We ran DFT (PBEsol) on orthorhombic Mo-Ni compound MoNi$_3$ [Pmmm] (on the lattice of MoPt3) and found that its lowest q = 0 optical phonon frequency ν$_{opt}$ (minus sign if imaginary) is -40.25 1/cm.

We ran HSE06 hybrid DFT on Zn3S2Se [Immm] and found that its lowest q = 0 optical phonon frequency ν$_{opt}$ (minus sign if imaginary) is -65.75 1/cm.

We ran HSE12 on rhombohedral scandium tin selenide Sc$_2$SnSe [R$\bar{3}$m] (on the lattice of Sc2GeSe) and found that its lowest q = 0 optical phonon frequency ν$_{opt}$ (minus sign if imaginary) is 155.0 1/cm.

We ran DFT (PBEsol) on hexagonal ordered BaZnSi$_{0.5}$Ge$_{0.5}$ [P$\bar{6}$m2] and found that its lowest q = 0 optical phonon frequency ν$_{opt}$ (minus sign if imaginary) is 65.36 1/cm.

When tetragonal BaFe$_2$PAs [I4mm] (+1.5% uniaxial strain along [100]) is calculated with PET-OMat-S (machine-learned potential), the lowest q = 0 optical phonon frequency ν$_{opt}$ (minus sign if imaginary) is 89.08 1/cm.

We ran HSE06 hybrid DFT on tetragonal Cs$_3$O$_4$F [I4/mmm] and found that its lowest q = 0 optical phonon frequency ν$_{opt}$ (minus sign if imaginary) is -116.0 1/cm.

We ran r2SCAN meta-GGA on orthorhombic W-Rh compound W$_3$Rh$_5$ [Amm2] (at 3 GPa) and found that its lowest q = 0 optical phonon frequency ν$_{opt}$ (minus sign if imaginary) is 98.23 1/cm.

When tetragonal molybdenum rhodium silicide MoRh$_6$Si [P4/mmm] is calculated with DFT (PBEsol), the lowest q = 0 optical phonon frequency ν$_{opt}$ (minus sign if imaginary) is 84.72 1/cm.